Computed values

According to RPBE//r²SCAN+rVV10, the etch step (*O)SiF3 + HF(g) + NH3(g) → *OH + NH3(g) + SiF4(g) (HF breaking the last Si-O back bond, with NH3 as the proton's relay; once the site has reacted with 2 HF) on amorphous SiO2 surface with an OH density of 4.1 nm⁻² (initial bond lengths at one Si site: Si–F 1.57, 1.57, 1.57 Å, Si–O 1.59 Å, cell area 1.45 nm²) (remark: r2SCAN+rVV10 missed its lab check on barriers; a higher saddle may lie on the way; a lower path may exist; a structure isn't fully relaxed; one patch of a glass that a learned potential made; one site of one small amorphous model; the saddle covers only a later part of the step; the saddle may be that of another motion; the surface is metastable, as it has a lower form) has a TS energy relative to separated reactants of -0.36 eV.
According to PBE0-D3(BJ) on r²SCAN+rVV10 geometries, the reaction Sn-O + H2 → Sn-H + H-O of one molecule with one Sn-O bond in amorphous ZnSnO3 network (lowest of all such bonds tested) (remark: barely checked against measurements; a learned potential made the glass; probably about 0.2 eV too low, to judge by coupled cluster on molecules; the search is unsure in glasses with a metal; reducing the cations instead may be far more favourable; the molecule may have easier ways to react; the attacked bond doesn't fully break; the energy may include a settling of the glass; a higher saddle may lie on the way) has an E(TS) − E(free molecule) − E(empty glass) of 1.24 eV.